Computed values

- amorphous InGaZnO4 of low density (5.53 g/cm³), Ga atom (bonded to 4 O; 3.21 Å from the defect) at an O vacancy (charge +2; the missing O was bonded to 1 In, 1 Ga and 2 Zn; nearest metals Ga at 2.4 Å, In at 2.5 Å, Zn at 2.5 Å, Zn at 2.8 Å and Ga at 3.2 Å): r²SCAN (remark: such values missed their lab check; a learned potential made the glass) ⁷¹Ga NMR quadrupolar coupling parameter C_Q 15.0 MHz, electric-field-gradient (EFG) asymmetry η 0.62
- amorphous Ga2O3, Ga atom (bonded to 4 O; 3.16 Å from the defect) at an O vacancy holding one H (charge -1; as H on metal; the missing O was bonded to 3 Ga; nearest metals Ga at 1.7 Å, Ga at 1.9 Å, Ga at 2.3 Å, Ga at 3.4 Å and Ga at 3.6 Å): r²SCAN (remark: such values missed their lab check; a learned potential made the glass; metals trap two of the electrons, and in HSE06 such forms are almost never as stable as charge +1; the sign means little, as η is near 1) ⁷¹Ga NMR quadrupolar coupling parameter C_Q -17.2 MHz, electric-field-gradient (EFG) asymmetry η 0.94